ωB97M-V//r2SCAN+rVV10 run on β-Si₃N₄(0001) surface with OH and NH densities of 6.0 and 6.0 nm⁻², respectively, reaction O-H* + HfCpCl3 → O-HfCl3* + CpH (HfCpCl3 = trichloro(cyclopentadienyl)hafnium), in-plane cell area 1.50 nm² (remark: not checked against measurements; the slab has a lower form) finished: reaction energy (from the separated reactants to the adsorbed products) = -0.54 eV, reaction energy (from the separated reactants to the separated products) = 0.08 eV, desorption energy of the gaseous product = 0.62 eV
RPBE//r2SCAN+rVV10 run on Mo(110)-(2×1)-O (0.5 ML, threefold hollow sites), reaction RuO4 → RuO3* + O*, in-plane cell area 1.12 nm² (remark: not checked against measurements; other bonds change too) finished: reaction energy (from the separated reactants to the adsorbed products) = -4.24 eV
rev-vdW-DF2//r2SCAN+rVV10 run on bare Ru(0001) surface, reaction HfCp2Cl2 → Hf(C5H5)2Cl* + Cl* (HfCp2Cl2 = dichlorobis(cyclopentadienyl)hafnium) at a full inhibitor layer of (dimethylamino)trimethylsilane (bound by SiMe3(NMe2) → SiC5H14N* + ½ H2; 1.9 per nm²), in-plane cell area 1.57 nm² (remark: not checked against measurements; a product has no bond to the surface, and might desorb; other bonds change too; the inhibitors move aside, over an unknown barrier) finished: reaction energy (from the separated reactants to the adsorbed products) = 0.04 eV
optB88-vdW//rev-vdW-DF2 run on the reaction Pt(CH3)2(cod)* → Pt(CH3)(cod)* + CH3* on Si-terminated PtSi(011) (axes b < a < c), cod: 1,5-cyclooctadiene (remark: this method puts whole depositions too far uphill) finished: reaction energy (each species adsorbed separately) = -1.37 eV